cesium terbium beryllium selenide CsTbBeSe3 (Cmcm) by hybrid DFT (HSE06) (remark: 4f levels left out) → calculated minimum direct band gap 3.02 eV
LaYO2(O2) (Cm) by r2SCAN0 → calculated minimum direct band gap 6.62 eV, mass density 5.78 g/cm³, energy above the lowest-energy combination of other phases 37 meV per atom
bismuth titanium niobium oxide BiTiNbO6 (Pna21) by hybrid DFT (HSE06) → calculated minimum direct band gap 3.68 eV
Y2IrO6 (P21/c) by hybrid DFT (HSE06) → calculated minimum direct band gap 1.85 eV